compound, space group, system, functional, result, observed
Fe2CoPtB2, Pma2, -, r²SCAN+rVV10, D(E) averaged from about 0.4 eV below to about 0.4 eV above E_F 0.525 states/eV per atom; degree of spin polarisation around E_F -49.16 %; largest single-site spin moment (m_max) 2.748 μ_B, -
Ge2 Pt7 Si2, P3m1, -, r2SCAN meta-GGA, D(E) averaged from about 0.4 eV below to about 0.4 eV above E_F 0.239 states/eV per atom, -
manganese disulphide (MnS2), Fd-3m, -, SCAN, D(E) averaged from about 0.4 eV below to about 0.4 eV above E_F 0.167 states/eV per atom; degree of spin polarisation around E_F -9.09 %; largest single-site spin moment (m_max) 2.942 μ_B, "MnS2 (Pa-3): ordered moment = 5 μB (for Mn, 4.2 K)"
Co5 Fe8 Pd3, Cmm2, -, DFT (PBE), D(E) averaged from about 0.4 eV below to about 0.4 eV above E_F 0.825 states/eV per atom; degree of spin polarisation around E_F -61.52 %; largest single-site spin moment (m_max) 2.872 μ_B, -
Ir1 Ni3 Si8, R-3m, -, DFT (PBE), D(E) averaged from about 0.4 eV below to about 0.4 eV above E_F 0.262 states/eV per atom, -
Re1 S1 Te1, Pm, -, r2SCAN meta-GGA, D(E) averaged from about 0.4 eV below to about 0.4 eV above E_F 0.297 states/eV per atom, -
Co1 Pd1 Ru2 Si8, P2/m, -, r²SCAN+rVV10, D(E) averaged from about 0.4 eV below to about 0.4 eV above E_F 0.378 states/eV per atom, -
Ca3 Ge8 La1, P-4m2, "(100) biaxial strain, ε = +0.5%", r2SCAN meta-GGA, D(E) averaged from about 0.4 eV below to about 0.4 eV above E_F 0.291 states/eV per atom; strain energy E_s 0.099 meV per atom; mean in-plane stress (negative in compression) 0.235 GPa, -
Ti2NbN3, C2/m, C2/m order with 50% unlike pairs, DFT (PBE), D(E) averaged from about 0.4 eV below to about 0.4 eV above E_F 0.452 states/eV per atom, -
C1 N2 Zr3, C2/m, -, DFT (PBE), D(E) averaged from about 0.4 eV below to about 0.4 eV above E_F 0.299 states/eV per atom; energy relative to the C2/m ordering with 44% unlike pairs 8.551 meV per atom, -
ordered SnSe0.25Te1.75, Pm, cell parameters taken from W4SeTe7, r²SCAN+rVV10, D(E) averaged from about 0.4 eV below to about 0.4 eV above E_F 0.382 states/eV per atom, -
I1 Nb1 P1, P-6m2, -, PBE+D3(BJ), D(E) averaged from about 0.4 eV below to about 0.4 eV above E_F 0.573 states/eV per atom, -
Sn4Si4C5Ge3, Pm, -1.5% biaxial strain in the (100) plane, DFT (PBEsol), D(E) averaged from about 0.4 eV below to about 0.4 eV above E_F 0.159 states/eV per atom; mean in-plane stress (negative in compression) -3.634 GPa, -
ordered CoS0.5Se0.5, P-4m2, -, DFT (PBE), D(E) averaged from about 0.4 eV below to about 0.4 eV above E_F 1.004 states/eV per atom, -
K3 Nb1 Se9 Ta2, P4/mmm, -, r²SCAN+D3(BJ)-ATM, D(E) averaged from about 0.4 eV below to about 0.4 eV above E_F 0.366 states/eV per atom, -
ordered Bi2Se0.75S0.25, P3m1, -, rVV10, D(E) averaged from about 0.4 eV below to about 0.4 eV above E_F 0.491 states/eV per atom, -
Cr1 Hf3 N7 Nb3, Cm, "(010) biaxial strain, ε = -1.5%", DFT (PBE), D(E) averaged from about 0.4 eV below to about 0.4 eV above E_F 0.302 states/eV per atom, -
C1 Ge1 Si2, P3m1, +4.5% [11-20]/[1-100] shear strain, PBE+D3(BJ), D(E) averaged from about 0.4 eV below to about 0.4 eV above E_F 0.191 states/eV per atom, -
ordered TaWGe1.5Si2.5, Pm, +1.2% uniaxial strain parallel to [001], DFT (PBEsol), D(E) averaged from about 0.4 eV below to about 0.4 eV above E_F 0.261 states/eV per atom; strain energy E_s 2.683 meV per atom; stress along the uniaxial loading direction (positive for tension) 4.923 GPa, -
1T'-tantalum(IV) telluride, -, -, r2SCAN meta-GGA, D(E) averaged from about 0.4 eV below to about 0.4 eV above E_F 0.340 states/eV per atom, -
ordered Zr0.5Ti0.5Ge, Pmmn, -, WC, D(E) averaged from about 0.4 eV below to about 0.4 eV above E_F 0.466 states/eV per atom, -
Hf4CN3, C2/m, started as C2/m (form 2), DFT (PBEsol), D(E) averaged from about 0.4 eV below to about 0.4 eV above E_F 0.248 states/eV per atom; energy per atom referenced to form 1 in space group C2/m -4.82 meV per atom, -
Sc3Co2Ge3, Cmcm, -2% biaxial strain in the (001) plane, LAK, D(E) averaged from about 0.4 eV below to about 0.4 eV above E_F 0.550 states/eV per atom, -
Mo1 O8 Si3, P-4m2, under an applied pressure of 12 GPa, DFT (PBE), D(E) averaged from about 0.4 eV below to about 0.4 eV above E_F 0.188 states/eV per atom; degree of spin polarisation around E_F -10.66 %; largest single-site spin moment (m_max) 0.270 μ_B, -
Pt5S3Se7, Cm, -, rev-vdW-DF2, D(E) averaged from about 0.4 eV below to about 0.4 eV above E_F 0.204 states/eV per atom, -
YCrO4, I41/a, "+2% biaxial strain in the (001) plane, other dimensions held", PW91, D(E) averaged from about 0.4 eV below to about 0.4 eV above E_F 0.355 states/eV per atom; degree of spin polarisation around E_F 94.29 %; largest single-site spin moment (m_max) 0.916 μ_B, -
Al2 C4 Ti3 V3, P3m1, -, WC, D(E) averaged from about 0.4 eV below to about 0.4 eV above E_F 0.445 states/eV per atom, -
Nb1 O8 Ti1 V2, Pm, -, r2SCAN meta-GGA, D(E) averaged from about 0.4 eV below to about 0.4 eV above E_F 0.286 states/eV per atom; degree of spin polarisation around E_F 95.59 %; largest single-site spin moment (m_max) 1.482 μ_B, -
C4 Ta3 Zr1, C2/m, "(001) biaxial strain, ε = +1%", DFT (PBEsol), D(E) averaged from about 0.4 eV below to about 0.4 eV above E_F 0.295 states/eV per atom; strain energy E_s 4.823 meV per atom; mean in-plane stress (negative in compression) 6.797 GPa, -
MnP-type platinum monogermanide, Pnma, -, rSCAN, D(E) averaged from about 0.4 eV below to about 0.4 eV above E_F 0.265 states/eV per atom, -
Fe2PtNi, Pmm2, -, DFT (PBEsol), D(E) averaged from about 0.4 eV below to about 0.4 eV above E_F 0.871 states/eV per atom; degree of spin polarisation around E_F -33.94 %; largest single-site spin moment (m_max) 2.765 μ_B, -
ZrPtSi, P4222, -, r2SCAN meta-GGA, D(E) averaged from about 0.4 eV below to about 0.4 eV above E_F 0.592 states/eV per atom, -